Calculated properties

the reaction AlH3* + CuI* → AlH3I* + Cu* on Al/Cu-terminated θ-CuAl2(101) was studied in rev-vdW-DF2 (remark: further bonds break past the saddle), where its Cu-I distance in the transition state (breaking bond) equals 3.38 Å, its Al-I distance in the transition state (forming bond) equals 4.53 Å, its magnitude of the transition state's imaginary frequency (rigid slab) equals 16 cm-1, its net Bader charge on the adsorbate in the transition state equals -1.74 e and its zero-point correction to the forward barrier equals -0.02 eV.